Simulation summary

Cu on Si(001) by DFT (r2SCAN) => interface energy 0.947 J/m²
Au (111) (Fm-3m)/ZnTiO3 (0001) (R-3) junction by r²SCAN+rVV10 => shortest interatomic distance across the interface 2.73 Å, dipole potential step across the interface 0.161 eV
In4Sn3O12 (001) (P-1)/Na2Se (111) (Fm-3m) junction by r²SCAN+rVV10 => work of separation per unit area 1.04 J/m², shortest interatomic distance across the interface 2.17 Å, dipole potential step across the interface 2.34 eV
ZrRu (100) (Pm-3m)/HfZrO4 (110) (P-1) [baddeleyite (110)] junction, coincidence cell 3 by r²SCAN+rVV10 => shortest interatomic distance across the interface 2.18 Å, dipole potential step across the interface 1.84 eV
Fd-3m Mg2GeO4(111) on P63/mmc WSe2(0001) by r²SCAN+rVV10 => work of separation per unit area 0.478 J/m², shortest interatomic distance across the interface 2.97 Å, dipole potential step across the interface 0.506 eV
HfO2 (111) (P2_1/c)/KrF2 (101) (I4/mmm) junction by r²SCAN+rVV10 => work of separation per unit area 0.936 J/m², shortest interatomic distance across the interface 1.94 Å, dipole potential step across the interface -1.00 eV
TaB2 (10-11) (P6/mmm)/PdSe2 (001) (Pbca) stack by r²SCAN+rVV10 with HSE06 band edges (remark: this method failed a lab check: a barrier's change between two metals on one substrate) => Schottky barrier height for holes 0.259 eV
CaCd2Sb2 (0001) (P-3m1) on Al2O3 (0001) (R-3c) by r²SCAN+rVV10 with HSE06 band edges => valence band offset of CaCd2Sb2 with respect to Al2O3 3.46 eV, conduction band offset of CaCd2Sb2 with respect to Al2O3 -4.16 eV